Calculated properties

ZrTaMn2 [P4/mmm] by DFT (r2SCAN) -> free-carrier plasma energy without interband screening 5.43 eV, lowest principal unscreened plasma frequency 5.36 eV, lowest plasmon frequency 20.15 eV, α_s (opaque sample) 44 %, T_vis of a 10 nm film 14 %, hyperbolic bandwidth 0.00 eV
orthorhombic Sr3PtP4 [#71] by DFT (r2SCAN) -> free-carrier plasma energy without interband screening 1.64 eV, lowest principal unscreened plasma frequency 0.61 eV, lowest plasmon frequency 13.64 eV, α_s (opaque sample) 69 %, T_vis of a 10 nm film 47 %, hyperbolic bandwidth 0.06 eV
orthorhombic La2Mg4NiIr [#38] by DFT (r2SCAN) -> free-carrier plasma energy without interband screening 2.99 eV, lowest principal unscreened plasma frequency 2.10 eV, lowest plasmon frequency 11.89 eV, quasi-static Q_LSPR (−ε_1/ε_2) at 633 nm 0.05, α_s (opaque sample) 41 %, T_vis of a 10 nm film 23 %
hexagonal Ta2Fe3Ge [#194] by DFT (r2SCAN) -> free-carrier plasma energy without interband screening 2.15 eV, lowest principal unscreened plasma frequency 1.93 eV, lowest plasmon frequency 20.44 eV, α_s (opaque sample) 41 %, T_vis of a 10 nm film 20 %, hyperbolic bandwidth 0.00 eV